Ruddlesden–Popper La4Co3O10 (P21/c), (100) surface, ending in O over La by DFT-r2SCAN -> work function 2.73 eV
Pd5InSe (P4/mmm), (101) face, top layer Pd, then Pd and InSe by DFT-r2SCAN -> work function 4.52 eV
LaAuAl (Pnma), (001) face, top layer La, then AuAl by DFT-r2SCAN -> work function 1.85 eV
Pd2PbBi (Cm), (110) face, top layer Pd, then Pb by DFT-r2SCAN -> work function 4.15 eV
YPd3S4 (Pm-3n), (110) face, top layer half a layer of PdS2, then Pd by DFT-r2SCAN -> work function 5.33 eV
Sc6AsS5 (C2/m), (10-1) face, top layer Sc6AsS5, then Sc6AsS5 by DFT-r2SCAN -> work function 2.84 eV
La2YMg6 (P6/mmm), (11-20) face, top layer 3 Mg, then La2Y by DFT-r2SCAN -> work function 3.82 eV
C15 LaPt2 (Fd-3m), (111) surface, ending in La over 3 Pt by DFT-r2SCAN -> work function 2.19 eV
EuTl3 (Pm-3m), (110) face, top layer 2 Tl, then EuTl by DFT-r2SCAN -> work function 3.77 eV
AlIrO4 (Cmmm), (110) face, top layer half a layer of O, then Al by DFT-r2SCAN -> work function 6.87 eV
Gd2V2O7 (Fd-3m), (331) surface, ending in 2 O over O by DFT-r2SCAN -> work function 3.51 eV
BaLaPt2Zn2 (P-3m1), (0001) surface, ending in half a plane of Ba over Zn by DFT-r2SCAN -> work function 1.88 eV
Mn3SbTe3 (P63/m), (11-20) surface, ending in half a plane of Sb over Mn by r2SCAN+rVV10 -> work function 5.08 eV
Ba19In9N9 (C2/m), (100) face, top layer Ba, then In by r2SCAN+rVV10 -> work function 2.28 eV
TmPd2Si2 (I4/mmm), (101) surface, ending in Tm over Pd by DFT-r2SCAN -> work function 2.73 eV
Hf2Co12P7 (P-6), (11-20) face, top layer Co, then Hf2P, Co, CoP and CoP by DFT-r2SCAN -> work function 3.84 eV
Fe3Ir (P4/mmm), (110) face, top layer 2 Fe, then FeIr by DFT-r2SCAN -> work function 3.60 eV
mohite (Cu2SnS3), (010) face, top layer CuSnS2, then CuSnS2 by DFT-r2SCAN -> work function 5.23 eV
ordered Hf0.75Ti0.25Si (Pm), (100) face, top layer HfSi, then HfSi and Hf by DFT-r2SCAN -> work function 3.73 eV
NdRu2P2 (I4/mmm), (001) surface, ending in half a plane of Nd over P by DFT-r2SCAN -> work function 2.26 eV
TbNi4Au (F-43m), (111) face, top layer 3 Ni, then Au by DFT-r2SCAN -> work function 4.63 eV
Nb2CP (P63/mmc), (0001) face, top layer half a layer of P, then Nb by DFT-r2SCAN -> work function 5.52 eV
Ba2Ir3O9 (I23), (100) surface, ending in half a plane of Ba over half a plane of O, half a plane of O, half a plane of Ba and IrO2 by DFT-r2SCAN -> work function 3.14 eV
HoPdIn (P-62m), (10-10) face, top layer half a layer of HoPdIn, then In by DFT-r2SCAN -> work function 3.91 eV
MnCoSb (Fm-3m), (111) surface, ending in half a plane of Mn over Co by DFT-r2SCAN -> work function 3.71 eV
TaH2 (Fm-3m), (100) face, top layer 2 H, then Ta by DFT-r2SCAN -> work function 4.93 eV
BaCaSn3 (Cmce), (001) surface, ending in BaSn over 2 Sn by DFT-r2SCAN -> work function 3.66 eV
Sc7Si2Te2 (Imm2), (010) face, top layer ScTe2, then Sc by DFT-r2SCAN -> work function 4.05 eV
Pt5ZnAs (P4/mmm), (100) face, top layer Pt2Zn, then Pt3As by DFT-r2SCAN -> work function 4.92 eV
Pt2CuZn (I4/mmm), (112) surface, ending in Pt2CuZn over Pt2CuZn by DFT-r2SCAN -> work function 5.09 eV
La7Pd3 (P63mc), (0001) face, top layer 3 La, then 3 La and 3 Pd by DFT-r2SCAN -> work function 2.48 eV
Y12Ni6Pb (Im-3), (110) face, top layer YNi, then 2 Y by DFT-r2SCAN -> work function 3.29 eV